crystal, symmetry, system, method, remark, result
SiO2, C2/c, "-2.25% biaxial strain in the (001) plane, other dimensions held", PBE+D3, -, energy difference ΔE with respect to the unstrained lattice 5.134 meV atom⁻¹; ⟨σ_∥⟩ (tension positive) -2.251 GPa
HgCu₂SiSe₄, No. 82, under biaxial strain of -0.8% in the (001) plane, DFT (PBE), -, energy difference ΔE with respect to the unstrained lattice 0.659 meV atom⁻¹
AlGaNAs, No. 156, under biaxial strain of -1% in the (0001) plane, LAK, doubtful: it includes the strain energy of another functional's geometry, energy difference ΔE with respect to the unstrained lattice 7.977 meV atom⁻¹
MnRb₂Se₂, No. 72, strained +5.4% in shear between [010] and [100], PET-OMat-S (machine-learned potential), -, energy difference ΔE with respect to the unstrained lattice 2.376 meV atom⁻¹; shearing stress (τ) 0.403 GPa
B2 IrLu, -, under biaxial strain of -0.5% in the (001) plane, DFT (r2SCAN), -, energy difference ΔE with respect to the unstrained lattice 1.116 meV atom⁻¹; ⟨σ_∥⟩ (tension positive) -1.467 GPa
In2GaAlO6, R3, +2.25% shear strain between [1-100] and [0001], SevenNet-0 (machine-learned potential), -, energy difference ΔE with respect to the unstrained lattice 0.998 meV atom⁻¹; shearing stress (τ) 1.279 GPa
Ti₃HfSi₄, No. 31, "-1.5% (001) biaxial strain, out-of-plane dimension fixed", PW91, -, energy difference ΔE with respect to the unstrained lattice 8.076 meV atom⁻¹; ⟨σ_∥⟩ (tension positive) -5.732 GPa
Ru₂ReYSi₂, No. 65, uniaxial strain ε = +1% along [100], DFT (PBE), -, energy difference ΔE with respect to the unstrained lattice 1.158 meV atom⁻¹; uniaxial stress σ (positive in tension) 2.457 GPa